Calculated properties

r²SCAN+rVV10 run on La4SeS3 in Pm-3m, No. 221 finished: absorptive part of the interband relative permittivity at 3 eV = 2.0, absorptive part of the interband relative permittivity at 5 eV = 4.4
r²SCAN+rVV10 run on LaYAg2Bi4 in P4mm finished: absorptive part of the interband relative permittivity at 0.5 eV = 43, absorptive part of the interband relative permittivity at 0.75 eV = 20, absorptive part of the interband relative permittivity at 1 eV = 13, absorptive part of the interband relative permittivity at 1.25 eV = 14, absorptive part of the interband relative permittivity at 1.5 eV = 16, absorptive part of the interband relative permittivity at 2 eV = 22
DFT-r2SCAN run on La4Cu2N in I4/mmm finished: absorptive part of the interband relative permittivity at 3 eV = 8.3, absorptive part of the interband relative permittivity at 5 eV = 6.2
DFT-r2SCAN run on Pd2HfGa in P63/mmc finished: absorptive part of the interband relative permittivity at 0.5 eV = 24, absorptive part of the interband relative permittivity at 0.75 eV = 25, absorptive part of the interband relative permittivity at 1 eV = 27, absorptive part of the interband relative permittivity at 1.25 eV = 16, absorptive part of the interband relative permittivity at 1.5 eV = 11, absorptive part of the interband relative permittivity at 2 eV = 5.7
r²SCAN+rVV10 run on Sr2GaBiSb in Pmmn finished: absorptive part of the interband relative permittivity at 3 eV = 11, absorptive part of the interband relative permittivity at 5 eV = 6.8
r²SCAN+rVV10 run on TaP2Se6 in R3 finished: absorptive part of the interband relative permittivity at 0.5 eV = 12, absorptive part of the interband relative permittivity at 0.75 eV = 13, absorptive part of the interband relative permittivity at 1 eV = 2.9, absorptive part of the interband relative permittivity at 1.25 eV = 0.82, absorptive part of the interband relative permittivity at 1.5 eV = 3.9, absorptive part of the interband relative permittivity at 2 eV = 11
DFT-r2SCAN run on Pd3AgB in Amm2, No. 38 finished: absorptive part of the interband relative permittivity at 3 eV = 8.9, absorptive part of the interband relative permittivity at 5 eV = 5.9
DFT-r2SCAN run on Ti6Ir7Al16 in Fm-3m finished: absorptive part of the interband relative permittivity at 0.5 eV = 68, absorptive part of the interband relative permittivity at 0.75 eV = 30, absorptive part of the interband relative permittivity at 1 eV = 25, absorptive part of the interband relative permittivity at 1.25 eV = 20, absorptive part of the interband relative permittivity at 1.5 eV = 24, absorptive part of the interband relative permittivity at 2 eV = 27